Calculated properties

r²SCAN+rVV10 run on P4/nmm SrHCl(001) on P42/mnm TiO2(100) finished: ideal work of separation (W_sep) = 0.178 J m⁻², minimum interfacial distance = 2.85 Å, interfacial dipole energy = 0.106 eV
r²SCAN+rVV10 run on NiS(11-20) deposited on P(010) (remark: this method failed a lab check: work of separation) finished: ideal work of separation (W_sep) = 0.391 J m⁻²
r²SCAN+rVV10 run on Im-3m W(100) on Pca21 HfO2(100) (remark: this method failed a lab check: work of separation) finished: ideal work of separation (W_sep) = 2.85 J m⁻²
r²SCAN+rVV10 run on RuAl(110) deposited on Mo(110) finished: ideal work of separation (W_sep) = 5.16 J m⁻², minimum interfacial distance = 2.43 Å, Φ(RuAl) − Φ(Mo) = 0.152 eV
r²SCAN+rVV10 run on InGaSb2(100) [zincblende (110)] deposited on NiF2(110), coincidence cell 4 finished: ideal work of separation (W_sep) = 0.908 J m⁻², minimum interfacial distance = 2.27 Å, interfacial dipole energy = -1.21 eV
r²SCAN+rVV10 run on KF(100) deposited on CaTiO3(010) finished: ideal work of separation (W_sep) = 1.62 J m⁻², minimum interfacial distance = 2.11 Å, interfacial dipole energy = -2.68 eV
r²SCAN+rVV10 run on cubic GeTe(111) deposited on Ba2Bi2O5(10-1) finished: ideal work of separation (W_sep) = 0.759 J m⁻², minimum interfacial distance = 1.92 Å, interfacial dipole energy = 2.32 eV
r²SCAN+rVV10 run on Pd2B(010) deposited on TiN(100) finished: ideal work of separation (W_sep) = 1.55 J m⁻², minimum interfacial distance = 2.12 Å, Φ(Pd2B) − Φ(TiN) = 1.76 eV